Co5Cu (P-6m2); MEAM (force field); lowest optical phonon at the zone centre (negative if imaginary) 68.85 cm⁻¹